Q: What does r²SCAN give for YZn$_{17}$Al (R3m, rhombohedral)?
A: The optical absorption per unit volume of a small spherical particle in water between 400 and 700 nm is 7.8 μm²/μm³ and the optical absorption per unit volume of a small spherical particle in water between 700 and 1350 nm is 2.8 μm²/μm³.

Q: What does r²SCAN give for Rh4BiSb12 (Im-3)?
A: The optical absorption per unit volume of a small spherical particle in water between 400 and 700 nm is 8.0 μm²/μm³ and the optical absorption per unit volume of a small spherical particle in water between 700 and 1350 nm is 3.5 μm²/μm³.

Task: estimate the r²SCAN result for CaPt$_{2}$GaGe (P4/nmm, tetragonal).
Answer: optical absorption per unit volume of a small spherical particle in water between 400 and 700 nm 30 μm²/μm³ and optical absorption per unit volume of a small spherical particle in water between 700 and 1350 nm 5.6 μm²/μm³

Q: What does r²SCAN give for Sr$_{2}$Ir$_{3}$InGa$_{4}$ (P$\bar{4}$m2, tetragonal)?
A: The optical absorption per unit volume of a small spherical particle in water between 400 and 700 nm is 19 μm²/μm³ and the optical absorption per unit volume of a small spherical particle in water between 700 and 1350 nm is 5.3 μm²/μm³.

Task: estimate the r²SCAN result for Hf$_{2}$TiAuN (P4/mmm, tetragonal).
Answer: optical absorption per unit volume of a small spherical particle in water between 400 and 700 nm 14 μm²/μm³ and optical absorption per unit volume of a small spherical particle in water between 700 and 1350 nm 4.2 μm²/μm³

Q: What does r²SCAN give for Ca$_{2}$NiCu$_{4}$Ga$_{3}$ (P$\bar{4}$m2, tetragonal)?
A: The optical absorption per unit volume of a small spherical particle in water between 400 and 700 nm is 26 μm²/μm³ and the optical absorption per unit volume of a small spherical particle in water between 700 and 1350 nm is 3.5 μm²/μm³.

Q: What does r²SCAN give for Cu5In (C2/m)?
A: The optical absorption per unit volume of a small spherical particle in water between 400 and 700 nm is 27 μm²/μm³ and the optical absorption per unit volume of a small spherical particle in water between 700 and 1350 nm is 0.67 μm²/μm³.

Task: estimate the r2SCAN+rVV10 result for Sb (Im$\bar{3}$m, cubic).
Answer: optical absorption per unit volume of a small spherical particle in water between 400 and 700 nm 4.2 μm²/μm³ and optical absorption per unit volume of a small spherical particle in water between 700 and 1350 nm 1.5 μm²/μm³

Task: estimate the r²SCAN result for Nb$_{2}$Co$_{2}$Ir (P4/mbm, tetragonal).
Answer: optical absorption per unit volume of a small spherical particle in water between 400 and 700 nm 7.5 μm²/μm³ and optical absorption per unit volume of a small spherical particle in water between 700 and 1350 nm 2.8 μm²/μm³

Task: estimate the r2SCAN+rVV10 result for CaLaSb$_{4}$ (Cmmm, orthorhombic).
Answer: optical absorption per unit volume of a small spherical particle in water between 400 and 700 nm 21 μm²/μm³ and optical absorption per unit volume of a small spherical particle in water between 700 and 1350 nm 2.3 μm²/μm³

Q: What does r²SCAN give for Er$_{2}$Ni$_{2}$Pb (Cmmm, orthorhombic)?
A: The optical absorption per unit volume of a small spherical particle in water between 400 and 700 nm is 16 μm²/μm³ and the optical absorption per unit volume of a small spherical particle in water between 700 and 1350 nm is 6.0 μm²/μm³.

Q: What does r²SCAN give for Pt$_{5}$Cu$_{6}$Au (Cmmm, orthorhombic)?
A: The optical absorption per unit volume of a small spherical particle in water between 400 and 700 nm is 17 μm²/μm³ and the optical absorption per unit volume of a small spherical particle in water between 700 and 1350 nm is 4.3 μm²/μm³.

Task: estimate the r²SCAN result for SrPtGe$_{3}$ (I4mm, tetragonal).
Answer: optical absorption per unit volume of a small spherical particle in water between 400 and 700 nm 14 μm²/μm³ and optical absorption per unit volume of a small spherical particle in water between 700 and 1350 nm 5.5 μm²/μm³

Task: estimate the r²SCAN result for RhIr$_{2}$Cu (C2/m, monoclinic).
Answer: optical absorption per unit volume of a small spherical particle in water between 400 and 700 nm 9.0 μm²/μm³ and optical absorption per unit volume of a small spherical particle in water between 700 and 1350 nm 1.7 μm²/μm³

Q: What does r2SCAN+rVV10 give for LaMo$_{6}$Te$_{8}$ (R$\bar{3}$, rhombohedral)?
A: The optical absorption per unit volume of a small spherical particle in water between 400 and 700 nm is 6.8 μm²/μm³ and the optical absorption per unit volume of a small spherical particle in water between 700 and 1350 nm is 2.1 μm²/μm³.

Q: What does r²SCAN give for Ti2WCo (P4/mmm)?
A: The optical absorption per unit volume of a small spherical particle in water between 400 and 700 nm is 11 μm²/μm³ and the optical absorption per unit volume of a small spherical particle in water between 700 and 1350 nm is 4.6 μm²/μm³.